orthorhombic BaAg4Se3 [#63] by perturbation theory (r2SCAN) -> clamped-ion permittivity ε∞ used for AMSET transport calculations 9.7
monoclinic NaCaYMoO6 [#4] by HSE06 hybrid DFT -> calculated band gap 4.10 eV
CuZr4S8 [F-43m] by r2SCAN meta-GGA -> reflectance contrast between polarisations at 555 nm 0 points
tetragonal Hf3Sb [#82] by r2SCAN, from the Fermi surface -> mean plasma energy ħω_p 1.45 eV
tetragonal ZrTa2N [#139] by r2SCAN meta-GGA -> Fermi velocity (RMS average) 5.31 10⁵ m/s, plasma frequency for light polarized along a 4.62 eV, plasma frequency ωp along b 4.62 eV, unscreened plasma frequency along c 3.73 eV
rhombohedral ScInSe2 [#166] by r2SCAN, of the electrons alone, at long wavelengths -> n 3.238, optical anisotropy Δn 0.304
orthorhombic BaZn2As2 by an independent-particle absorption spectrum (r2SCAN+rVV10, shifted to HSE06's gap) -> calculated energy of the absorption threshold above the fundamental gap 0.72 eV, birefringence at 589 nm 0.454, RI at 589 nm 4.18
orthorhombic ScP5O14 [#62] by r2SCAN meta-GGA -> V/N 11.9 Å³ per atom
cubic Zr4Co7Ge6 [#229] by r2SCAN, for the best-conducting or the mean polarisation (remark: above a zero of ε1 at 0.16 eV that is too damped to count) -> Epl of the lowest plasmon mode (best-conducting or average polarization) 18.56 eV
hexagonal Ca3(BO3)P [#194] by Boltzmann equation in r2SCAN -> wave-like tunneling fraction of the lattice thermal conductivity at 300 K from the Boltzmann transport equation with r2SCAN 9.88 %, κL,max/κL,min (r2SCAN, 300 K) 1.14, lattice thermal conductivity along the least conductive direction at 300 K (r2SCAN) 3.19 W/m-K, mode-averaged phonon linewidth normalized by frequency at 300 K with the r2SCAN meta-GGA 2.5 %, lattice thermal conductivity (κxx + κyy + κzz)/3 at 300 K (r2SCAN, BTE) 3.34 W/m-K
cubic Mg3InN [#221] by r2SCAN meta-GGA -> shear modulus μ 51 GPa, Young's modulus E 125 GPa
YPt2B2C [I4/mmm] by r2SCAN meta-GGA -> V/N 12.8 Å³ per atom